transition-state theory on r²SCAN+rVV10 run on lone Mo adatom on 1.5% biaxially compressed Cu(110) (remark: not checked against measurements; the adatom is metastable, as it's lower once it enters or rearranges the surface; functionals disagree on its spin; only a scale, as the barrier is under 3 kT) finished: single-path hopping rate in the most favourable direction at 400 °C = 1.4e+11 s⁻¹